gas-phase reaction between MoF5 and SiCl2 yielding the insertion product Mo(SiCl2F)F4 / ωB97X-D3(BJ) / Hirshfeld charge on Mo in the product 0.84 e / Hirshfeld charge on Si in the product 0.31 e
gas-phase oxidative addition Mo(CH2CHCH2)Cp(CO) + SiH4 → MoH(CH2CHCH2)(SiH3)Cp(CO) / ωB97X-D3(BJ) (remark: the bond is only partly broken in the product) / Hirshfeld charge on Mo in the product 0.35 e
gas-phase reaction MoO2Cl2 + C6H5OH → MoO(OC6H5)(OH)Cl2, second reactant: a molecular model of a phenolic hydroxyl; surface modeled: an oxidised carbon mask, or a resist / ωB97X-D3(BJ) / Hirshfeld charge on Mo in the product 0.90 e
bimolecular gas-phase addition step HI + MoO2Br2 → MoO(OH)Br2I / ωB97X-D3(BJ) / Hirshfeld charge on Mo in the product 0.77 e
bimolecular gas-phase addition step SiH4 + MoO2Cl2 → Mo(SiH3O)(OH)Cl2 / ωB97X-D3(BJ) / Hirshfeld charge on Mo in the product 0.78 e / Hirshfeld charge on Si in the product 0.39 e
gas-phase oxidative addition MoCp(CO)(NO) + HI → MoHCpI(CO)(NO) / ωB97X-D3(BJ) / Hirshfeld charge on Mo in the product 0.39 e
bimolecular gas-phase addition step HCHO + MoO2Br2 → Mo(HCOO)(OH)Br2 / ωB97X-D3(BJ) / Hirshfeld charge on Mo in the product 0.68 e / Hirshfeld charge on C in the product 0.20 e
gas-phase reaction Mo(CO)5 + HOSiH2OSiH2OH → MoH(OSiH2OSiH2OH)(CO)5, second reactant: a molecular model of a pair of neighbouring silanols; surface modeled: silica / ωB97X-D3(BJ) (remark: the product's new H bridges the metal and a ligand's carbon) / Hirshfeld charge on Mo in the product 0.35 e
gas-phase reaction MoO2Br2 + C6H5OH → MoO(OC6H5)(OH)Br2, second reactant: a molecular model of a phenolic hydroxyl; surface modeled: an oxidised carbon mask, or a resist / ωB97X-D3(BJ) / Hirshfeld charge on Mo in the product 0.86 e
bimolecular gas-phase addition step SiH4 + MoOCl4 → MoH(SiH3O)Cl4 / ωB97X-D3(BJ) (remark: a species has a lower, rearranged form) / Hirshfeld charge on Mo in the product 0.74 e / Hirshfeld charge on Si in the product 0.38 e
gas-phase reaction MoO2Br2 + SiH(NH2)3 → MoH(O)(OSi(NH2)3)Br2, second reactant: a molecular model of a hydride on nitride; surface modeled: silicon nitride / ωB97X-D3(BJ) (remark: the new group bends back onto the metal, which a surface may not allow) / Hirshfeld charge on Mo in the product 0.75 e / Hirshfeld charge on Si in the product 0.49 e
bimolecular gas-phase addition step CH3OH + MoOCl3 → Mo(CH3O)(OH)Cl3 / ωB97X-D3(BJ) / Hirshfeld charge on Mo in the product 0.79 e
oxidative addition reaction MoCl4 + CH3OH → MoH(CH3O)Cl4 in the gas phase / ωB97X-D3(BJ) / Hirshfeld charge on Mo in the product 0.72 e
gas-phase reaction between MoCl4 and SiH2 yielding the insertion product Mo(SiH2Cl)Cl3 / ωB97X-D3(BJ) / Hirshfeld charge on Mo in the product 0.49 e / Hirshfeld charge on Si in the product 0.17 e
gas-phase reaction MoOF4 + Si(NH2)(OSiH3)3 → Mo(OSi(OSiH3)3)(NH2)F4, second reactant: a molecular model of an amino group on oxide; surface modeled: silicon oxynitride / ωB97X-D3(BJ) / Hirshfeld charge on Mo in the product 1.05 e / Hirshfeld charge q(Si) at the product's reaction site 0.62 e
gas-phase reaction MoOCl4 + C6H5OH → Mo(OC6H5)(OH)Cl4, second reactant: a molecular model of a phenolic hydroxyl; surface modeled: an oxidised carbon mask, or a resist / ωB97X-D3(BJ) / Hirshfeld charge on Mo in the product 0.82 e
oxidative addition reaction Mo(CO)5 + CH4 → MoH(CH3)(CO)5 in the gas phase / ωB97X-D3(BJ) / Hirshfeld charge on Mo in the product 0.25 e
gas-phase reaction MoOF4 + SiF(OSiH3)3 → Mo(OSi(OSiH3)3)F5, second reactant: a molecular model of a fluoride; surface modeled: silica / ωB97X-D3(BJ) / Hirshfeld charge on Mo in the product 1.11 e / Hirshfeld charge q(Si) at the product's reaction site 0.63 e
gas-phase reaction Mo(MeCp)(CO)(NO) + HOSiH2OSiH2OH → MoH(OSiH2OSiH2OH)(MeCp)(CO)(NO), second reactant: a molecular model of a pair of neighbouring silanols; surface modeled: silica / ωB97X-D3(BJ) / Hirshfeld charge on Mo in the product 0.53 e
gas-phase reaction MoO2Br2 + HOSiH2OSiH2OH → MoO(OSiH2OSiH2OH)(OH)Br2, second reactant: a molecular model of a pair of neighbouring silanols; surface modeled: silica / ωB97X-D3(BJ) (remark: the new group bends back onto the metal, which a surface may not allow) / Hirshfeld charge on Mo in the product 0.90 e
the gas-phase reaction Mo(MeCp)(CO)(NO) + Si(OH)(NH2)3 → MoH(OSi(NH2)3)(MeCp)(CO)(NO), second reactant: a molecular model of a silanol on nitride; surface modeled: silicon nitride / ωB97X-D3(BJ) / Hirshfeld charge on Mo in the product 0.52 e
gas-phase reaction MoO2Br2 + SiH3OSiOSiH3 → MoO2(SiBr(OSiH3)2)Br, second reactant: a molecular model of a twofold Si, which is a silylene; surface modeled: silica / ωB97X-D3(BJ) (remark: a species has a lower, rearranged form) / Hirshfeld charge on Mo in the product 0.73 e / Hirshfeld charge q(Si) at the product's reaction site 0.36 e
gas-phase reaction MoOF4 + cyclo[OSiH2OSiH2OSiH2OSiH2] → MoO(OSiH2OSiH2OSiH2OSiH2F)F3, second reactant: a molecular model of a siloxane ring of four Si; surface modeled: silica / ωB97X-D3(BJ) (remark: the new group bends back onto the metal, which a surface may not allow) / Hirshfeld charge on Mo in the product 1.06 e / Hirshfeld charge q(Si) at the product's reaction site 0.47 e
gas-phase reaction MoF6 + cyclo[NHSiH2NHSiH2] → Mo(NHSiH2NHSiH2F)F5, second reactant: a molecular model of a silazane ring of two Si; surface modeled: silicon nitride / ωB97X-D3(BJ) / Hirshfeld charge on Mo in the product 1.07 e / Hirshfeld charge q(Si) at the product's reaction site 0.46 e